First-principles data

Formula & Space group & System & Method & Remark & Wind effective charge–resistivity product K for current along the hop direction (negative if the atom is pushed with the electrons) [micro-ohm cm] \\
\hline
Ag & Fm-3m & exchange of a solute In atom with a neighboring Ag vacancy, jump vector (0, 0.5, 0.5) in fractional coordinates, jump length 2.9 Å & PBEsol + a wind-force scattering model & the same calculation in r2SCAN missed its lab check & -218 \\
HfAl & Cmcm & exchange of a host Hf atom with a neighboring Hf vacancy, jump vector (0, -0.33, 0.5) in fractional coordinates, jump length 4.12 Å & PBEsol + a wind-force scattering model & the same calculation in r2SCAN missed its lab check; its sign is often wrong in transition metals & -226 \\
W & Im-3m & exchange of a solute In atom with a neighboring W vacancy, jump vector (0.5, 0.5, 0.5) in fractional coordinates, jump length 2.74 Å & PBEsol + a wind-force scattering model & the same calculation in r2SCAN missed its lab check; the calculated sign isn't robust; its sign is often wrong in transition metals & 23 \\